r²SCAN predicts that La2InGa3Al4 (space group Amm2) (-0.8% uniaxial strain along [001]) has a longest distance from In to its first shell of neighbours of 2.753 Å and a mean transverse strain of 0.293 %.
BEEF-vdW predicts that Hf3Zr3C (space group No. 1) has a density of states within about 0.4 eV of the Fermi level of 0.927 states/eV per atom and an energy of mixing from Hf6C and Zr6C in the P-31m structure of 1.034 meV/atom.